formula; space group; theory; remark; highest Γ-point phonon frequency [cm^-1]
O8 Sr1 V2 Zr1; P3̄m1, trigonal; PET-MAD-S 1.6 (machine-learned potential); without LO-TO splitting; 953